Compound  Space group  System  Method  Remark  Result
trigonal W$_2$C  P$\bar{3}$1m  point defect Pb$_{\mathrm{W}}$, 1 in 18  HSE06  -  density of states within about 0.4 eV of the Fermi level 0.388 states/eV per atom
tetragonal VNi$_6$In  P4/mmm  point defect N$_{\mathrm{i}}^{0}$, 32-atom cell  r²SCAN  -  density of states within about 0.4 eV of the Fermi level 0.688 states/eV per atom
rhombohedral Mo$_2$AlC  R3m  -  r²SCAN  -  density of states within about 0.4 eV of the Fermi level 0.563 states/eV per atom
tetragonal MgZr$_2$In  P4/mmm  point defect Ga$_{\mathrm{In}}$, 1 in 8  r2SCAN+SOC  -  density of states within about 0.4 eV of the Fermi level 0.774 states/eV per atom
AgCl4  C2/m  -  r2SCAN+rVV10  -  density of states within about 0.4 eV of the Fermi level 0.424 states/eV per atom
tetragonal Fe$_3$Co$_2$Pd  P4/mmm  point defect Pt$_{\mathrm{Fe}}$ (site 3 of 3), 16.7% Pt  r²SCAN  -  density of states within about 0.4 eV of the Fermi level 0.577 states/eV per atom; spin polarisation near the Fermi level -57.08 %; net spin moment of the cell 23.09 μB; largest spin moment on one atom 3.085 μB
tetragonal Ra$_2$LaMoO$_6$  I4/mmm  point defect N$_{\mathrm{O}}$, 1 in 18  r²SCAN  -  density of states within about 0.4 eV of the Fermi level 0.330 states/eV per atom
tetragonal LaPt$_3$B  P4mm  -  WC  -  density of states within about 0.4 eV of the Fermi level 0.186 states/eV per atom
monoclinic ordered Sr$_{4.5}$Ca$_{0.5}$Si$_3$  C2/m  -  HSE06  -  density of states within about 0.4 eV of the Fermi level 0.400 states/eV per atom
trigonal Hf$_3$Ta$_2$NbN$_6$  P3m1  point defect O$_{\mathrm{N}}$ (site 4 of 6), 1 in 24  SCAN+rVV10  -  density of states within about 0.4 eV of the Fermi level 0.278 states/eV per atom
tetragonal Pd$_3$NiSe$_4$  P4$_2$/m  -  LDA  doubtful: the average over energy may be far from the value at the Fermi level itself, and can even change the other way  density of states within about 0.4 eV of the Fermi level 0.626 states/eV per atom
monoclinic Sc$_4$FeBi  C2/c  -  TASK  -  density of states within about 0.4 eV of the Fermi level 0.717 states/eV per atom
orthorhombic Sr$_2$Pt$_3$Zn$_4$In  C222  point defect Al$_{\mathrm{Zn}}$ (site 1 of 3), 1 in 12  PBEsol  -  density of states within about 0.4 eV of the Fermi level 0.423 states/eV per atom
tetragonal Sr$_2$Ir$_2$InSi  P4mm  point defect Ba$_{\mathrm{Sr}}$ (9-fold site), 1 in 8  BEEF-vdW  -  density of states within about 0.4 eV of the Fermi level 0.494 states/eV per atom
orthorhombic YTa$_2$N$_4$  Cmcm  point defect V$_{\mathrm{Y}}^{0}$, 42-atom cell  r2SCAN+SOC  -  density of states within about 0.4 eV of the Fermi level 0.082 states/eV per atom
monoclinic ordered Hf$_{0.25}$Zr$_{0.25}$Ti$_{0.5}$Si$_2$  Pm  point defect V$_{\mathrm{Ti}}^{0}$ (site 2 of 2), 24-atom cell  PBEsol  -  density of states within about 0.4 eV of the Fermi level 0.290 states/eV per atom